Calculated properties

hybrid DFT (HSE06) predicts that a (101̄1)-oriented hexalithium uranate surface (R3̄m) (15.5 Å thick film) has a surface energy of 0.47 J/m2.

DFT (LDA) predicts that a (101̄0) thin film of intermetallic Sr₂Pt₃Zn₆ (thickness ≈ 13 Å, indices referred to the ordered cell, Au substituted for the outermost Pt) has a calculated band gap of 0.00 eV.

hybrid DFT (HSE06) gives neutral V(O) in La₂ZnPtO₆ (lanthanum zinc platinum oxide) (R3̄) (30 atoms per supercell) a calculated widest gap near the Fermi level of 2.768 eV and a calculated gap between filled and empty levels of 2.768 eV.

hybrid DFT (HSE06) gives the (10-11) surface of Ti2Ta (P6/mmm) (4.5 Å film) (remark: doubtful: the cells may differ in a second way, such as a distortion that only some of them made, so their differences needn't come from the stated change) a density of states within about 0.2 eV of the Fermi level of 1.166 states/eV per atom.

DFT (r2SCAN) gives Pb(Si) (3-fold site) in Sc₂FeSi₂ (scandium iron silicide) (C2/m) (1/12 substitution) a density of states within about 0.4 eV of the Fermi level of 0.617 states/eV per atom.

hybrid DFT (HSE06) predicts that a (010)-oriented Y₆CSe₅ surface (C2/m) (11.9 Å thick film) (remark: doubtful: it includes the strain energy of another functional's geometry) has a surface energy of 0.83 J/m2.

hybrid DFT (HSE06) predicts that the (101) surface of Ca4La2As3O2 (I4/mmm) (8.9 Å film) has a density of states within about 0.2 eV of the Fermi level of 0.421 states/eV per atom.

DFT-PBEsol predicts that Pd2InGa (P63/mmc) has a density of states within about 0.4 eV of the Fermi level of 0.304 states/eV per atom.

DFT (r2SCAN) gives a (100)-oriented intermetallic TaNi₅ surface (C2/m) (15.2 Å thick film) a surface energy of 2.61 J/m2.

hybrid DFT (HSE06) predicts that Au5Ag4In2 (Pbam) has a density of states within about 0.4 eV of the Fermi level of 0.240 states/eV per atom.

DFT (r2SCAN) gives MgPd₂As (magnesium palladium arsenide) (Cmcm) a volume of 16.4 Å³/atom.

DFT-PBEsol gives Cd(Mg) (next to 3 In, 3 Ir, 4 Mg and 1 Ni) in intermetallic Mg₄IrNiIn₂ (P6̄m2) (1/16 substitution) a density of states within about 0.4 eV of the Fermi level of 0.459 states/eV per atom.

hybrid DFT (HSE06) predicts that MoIn₂SbO₈ (Cmmm) (remark: not the ground state) has a calculated widest gap near the Fermi level of 2.149 eV, a calculated gap between filled and empty levels of 2.149 eV and a largest spin moment on one atom of 0.599 μB.

hybrid DFT (HSE06) gives intermetallic YCu₄Zn₂ (I4/mmm) a calculated band gap of 0.00 eV.

hybrid DFT (HSE06) predicts that neutral Sn(Cd) (site 2 of 2) in Cd₃SnS₄ (cadmium tin sulfide) (P4/mmm) (32-atom supercell, referenced to the pure elements) (remark: doubtful: it includes the strain energy of another functional's geometry) has a formation energy of 0.79 eV.

r²SCAN+D3(BJ)-ATM predicts that As(S) in AgCu₂GaS₄ (silver copper gallium sulfide) (I4̄2m) (1/16 substitution) has a density of states within about 0.4 eV of the Fermi level of 0.575 states/eV per atom.

hybrid DFT (HSE06) predicts that neutral V(Sn) in Rb₂SnSb₂ (rubidium tin antimonide) (Ibam) (30 atoms per supercell) has a calculated widest gap near the Fermi level of 0.805 eV and a calculated gap between filled and empty levels of 0.805 eV.

MACE-MPA-0 (machine-learned potential) gives neutral V(S) in Mo₃InS₃ (molybdenum indium sulfide) (P6₃/m) (28-atom supercell, referenced to the pure elements) a formation energy of 3.10 eV.

DFT (r2SCAN) gives the (100) surface of Ti3CN2 (P4/nmm) (9.0 Å film) a work function of 3.26 eV.

hybrid DFT (HSE06) predicts that MgCd2STe2 (Cm) has a lattice constant a of 14.73 Å, a lattice constant b of 4.455 Å, a lattice constant c of 6.261 Å, a density of 4.782 g/cm³, a mean distance to the nearest neighbour of 2.607 Å and a β of the conventional cell of 114.9 °.

DFT (r2SCAN) gives W2AlInO8 (Pmmm) a density of 7.854 g/cm³, a mean distance to the nearest neighbour of 1.915 Å, a lattice constant a of 3.041 Å, a lattice constant b of 6.596 Å, a lattice constant c of 6.719 Å and a mean distance from Al to its 6 nearest neighbours of 2.008 Å.

DFT (LDA) gives neutral As(B) (site 2 of 2) in Ga₄B₂As₅Sb (P3m1) (36-atom supercell, referenced to the pure elements) (remark: doubtful: it includes the strain energy of another functional's geometry) a formation energy of -0.80 eV.

BEEF-vdW predicts that Ti₃GaC (titanium gallium carbide) (Cmmm) has a density of states within about 0.4 eV of the Fermi level of 0.702 states/eV per atom.

SevenNet-0 (machine-learned potential) predicts that chromium dibromide (P4₂/mnm) has a formation energy of -0.80 eV/atom. When CrBr2 (monoclinic, C2/m) is measured, the formation enthalpy is -72.2 kcal/mol (298 K).

r²SCAN+rVV10 gives a (001)-oriented intermetallic CaNi₂In₂ surface (C2/m) (9.7 Å thick film) (remark: doubtful) a density of states within about 0.2 eV of the Fermi level of 0.637 states/eV per atom.

r²SCAN+D3(BJ) gives Pd substituting for Mo in 2H-MoSe2 (P63/mmc) (1 in 8) (remark: doubtful) a net spin moment of the cell of 0.375 μB and a largest spin moment on one atom of 0.365 μB.

MS1 gives Ba₂ThAg₂Se₅ (barium thorium silver selenide) (C2/m) a calculated band gap of 1.40 eV.

HSE06+D3(BJ) predicts that Ge substituting for Ga (site 4 of 7) in Ga7AlSe5S3 (P3m1) (1 in 21) has a calculated widest gap near the Fermi level of 0.622 eV, a calculated gap between filled and empty levels of 0.231 eV and a largest spin moment on one atom of 0.173 μB.

DFT-PBEsol gives a (100)-oriented Li₂EuGeS₄ surface (I4̄2m) (16.2 Å thick film) a magnetic moment of 0.87 μB/atom.

r²SCAN+SOC predicts that Cd(Pd) (5-fold site) in La₂Pd₃TiGe₄ (lanthanum palladium titanium germanide) (C222) (1/9 substitution) has a density of states within about 0.4 eV of the Fermi level of 0.426 states/eV per atom.

DFT-PBEsol gives a (111) slab of Cs₂MnBr₆ (cesium manganese bromide) (Fm3̄m) (12.2 Å thick film) a largest spin moment on one atom of 2.954 μB.

HSE12 predicts that Co(Ag) in 2H-silver nickel oxide (P6₃/mmc) (1/8 substitution) has a net spin moment of the cell of 12 μB and a largest spin moment on one atom of 2.373 μB.